Crystal	System	Method	Remark	Result
N_O + H near the interface of amorphous SiO₂ on amorphous InGaZnO₄	1.1 Å into the a-InGaZnO₄ from interface 2	r2SCAN meta-GGA	one site in one model; not checked against measurements	passivation reaction energy at the midgap Fermi level of amorphous InGaZnO₄, chemical potential set by H₂ molecules (negative if exothermic) -2.07 eV
a Si vacancy with added H near the interface of pseudomorphic Si0.75Ge0.25 on Si(001)	3.4 Å into the Si from interface 1	r2SCAN meta-GGA	one site in one model; not checked against measurements	reaction energy ΔE of passivation by atom exchange with H₂ molecules, for a Fermi level in the middle of the Si₀.₇₅Ge₀.₂₅ band gap (ΔE < 0 if exothermic) -0.75 eV
V_O–H complex near the m-HfO₂(001)/a-SiO₂ interface	2.0 Å into the a-SiO₂ from interface 1	r2SCAN meta-GGA	one site in one model; includes a wider rearrangement of the stack; not checked against measurements	passivation reaction energy (negative if exothermic) exchanging atoms with H2 molecules (Fermi level at mid-gap of monoclinic HfO2) -0.71 eV
phosphorus substituting for silicon with added hydrogen close to the interface between Si₄O₅N₂ and Si(001)	1.0 Å from interface 1 on the Si side	HISS	one site in one model; not checked against measurements	reaction energy ΔE for passivation with a reservoir of H₂ molecules (Fermi level in the middle of the silicon band gap, negative when exothermic) -0.08 eV
oxygen-vacancy–hydrogen complex near the interface of an amorphous HfO₂ film on amorphous In₂O₃	5.4 Å into the a-HfO₂ from interface 1	HISS	one site in one model; the defect moves or rebonds away from this site; a lower structure may be missing; the passivant doesn't stay bonded at the defect; includes a wider rearrangement of the stack; not checked against measurements	passivation reaction energy at the midgap Fermi level of amorphous In₂O₃, chemical potential set by H₂ molecules (negative if exothermic) -2.12 eV
a Ge dangling bond (backed by two Ge and one O) with added H near the interface of GeO2 on Ge(001)	0.8 Å into the Ge from interface 1	HSE06 hybrid DFT	one site in one model; a lower structure may be missing; not checked against measurements	reaction energy ΔE for passivation with a reservoir of H₂ molecules (Fermi level in the middle of the germanium band gap, negative when exothermic) -0.60 eV
near-interface Si dangling bond (back bonds to two Si, one O) with H added, Hf₀.₅Zr₀.₅O₂/SiO₂ on Si(001)	bottom interface Si(001)/SiO₂, no. 4, 0.5 Å on the Si side	HSE06 hybrid DFT	one site in one model; a lower structure may be missing; this method missed its lab check	reaction energy ΔE for passivation with a reservoir of H₂ molecules (Fermi level in the middle of the silicon band gap, negative when exothermic) -1.37 eV
(V_O + H) complex near the interface of a HfO₂/SiO₂ stack on a Si(001) substrate (model 2)	interface 1 (upper Si(001) against SiO₂) + 2.6 Å into a-SiO₂	r2SCAN meta-GGA	one site in one model; not checked against measurements	reaction energy ΔE for passivation with a reservoir of H₂ molecules (Fermi level in the middle of the silicon band gap, negative when exothermic) -0.38 eV
Zn vacancy with added H near the interface of amorphous Al2O3 on ZnO(11-20)	2.3 Å deep in ZnO, measured from interface 1	HISS	one site in one model; not checked against measurements	reaction energy ΔE of passivation by atom exchange with H₂ molecules, for a Fermi level in the middle of the ZnO band gap (ΔE < 0 if exothermic) -3.15 eV
nitrogen substituting for silicon with added hydrogen close to the interface between Si₃N₄ and Si(001)	4.3 Å from interface 1 on the Si side	r2SCAN meta-GGA	one site in one model; the passivant doesn't stay bonded at the defect; not checked against measurements	reaction energy ΔE for passivation with a reservoir of H₂ molecules (Fermi level in the middle of the silicon band gap, negative when exothermic) -0.27 eV
C_O + H near the interface of amorphous Al₂O₃ on amorphous In₃GaZn₂O₈	0.3 Å into the a-Al₂O₃ from interface 1	r2SCAN meta-GGA	one site in one model; includes a wider rearrangement of the stack; an unsure charge correction; the passivant doesn't stay bonded at the defect; not checked against measurements	passivation reaction energy at the midgap Fermi level of amorphous In₃GaZn₂O₈, chemical potential set by H₂ molecules (negative if exothermic) -1.45 eV
an O vacancy with added H near the interface of amorphous ZrO2 on amorphous Al2O3	0.9 Å into the amorphous Al2O3 from interface 1	r2SCAN meta-GGA	one site in one model; includes a wider rearrangement of the stack; a lower structure may be missing; the passivant doesn't stay bonded at the defect; a nearby site is lower; a lower state of another sort isn't counted; its depth differs with its charge; not checked against measurements	passivation reaction energy at the midgap Fermi level of amorphous ZrO₂, chemical potential set by H₂ molecules (negative if exothermic) 0.09 eV
C_O + H near the interface of amorphous Al₂O₃ on amorphous InGaZnO₄	1.2 Å into the a-InGaZnO₄ from interface 1	HISS	one site in one model; includes a wider rearrangement of the stack; an unsure charge correction; its depth differs with its charge; the passivant doesn't stay bonded at the defect; not checked against measurements	passivation reaction energy at the midgap Fermi level of amorphous InGaZnO₄, chemical potential set by H₂ molecules (negative if exothermic) -1.48 eV
an O vacancy with added H near the interface of Al2O3 on GaN(0001)	4.8 Å into the amorphous Al2O3 from interface 1, the Ga face, (0001), of GaN against Al2O3	r2SCAN meta-GGA	one site in one model; includes a wider rearrangement of the stack; the defect moves or rebonds away from this site; a lower structure may be missing; the passivant doesn't stay bonded at the defect; not checked against measurements	reaction energy ΔE of passivation by atom exchange with H₂ molecules, for a Fermi level in the middle of the GaN band gap (ΔE < 0 if exothermic) 0.44 eV
Si on As's site with added H near the interface of Al2O3 on As-terminated In0.5Ga0.5As(001)	3.8 Å into the In0.5Ga0.5As from interface 1, the upper As-terminated (001) face of In0.5Ga0.5As against Al2O3	r2SCAN meta-GGA	one site in one model; not checked against measurements	reaction energy ΔE of passivation by atom exchange with H₂ molecules, for a Fermi level in the middle of the In₀.₅Ga₀.₅As band gap (ΔE < 0 if exothermic) -0.05 eV
Si-site Al complexed with H in the vicinity of the interface between SiO₂ and basal-plane 4H-SiC	4H-SiC(0001) Si-face/SiO₂, interface no. 1, 3.2 Å on the semiconductor side	HSE06 hybrid DFT	one site in one model; not checked against measurements	passivation reaction energy Er w.r.t. H₂ molecules, with the Fermi energy at the centre of the 4H-SiC band gap (negative values exothermic) 0.73 eV
oxygen-vacancy–hydrogen complex near the interface of an amorphous HfO₂ film on amorphous InGa₃Zn₂O₈	2.0 Å into the a-HfO₂ from interface 1	HISS	one site in one model; includes a wider rearrangement of the stack; a lower structure may be missing; the passivant doesn't stay bonded at the defect; its depth differs with its charge; not checked against measurements	passivation reaction energy at the midgap Fermi level of amorphous InGa₃Zn₂O₈, chemical potential set by H₂ molecules (negative if exothermic) -2.08 eV
Al on Ga's site with added H near the interface of amorphous Al2O3 on β-Ga2O3(-201)	2.3 Å into β-Ga₂O₃ from interface 1	r2SCAN meta-GGA	one site in one model; its depth differs with its charge; not checked against measurements	passivation reaction energy (negative if exothermic) exchanging atoms with H2 molecules (Fermi level at mid-gap of β-Ga2O3) -0.65 eV
an O dangling bond (backed by one Si) with added H near the interface of amorphous SiO2 on monolayer MoS2	1.1 Å into the amorphous SiO2 from interface 1	r2SCAN+rVV10	one site in one model; a lower structure may be missing; the same calculation in HSE06 missed its lab check	ΔE of passivation with a H₂ molecular reference at EF = E_midgap(1L MoS₂), negative = exothermic -1.91 eV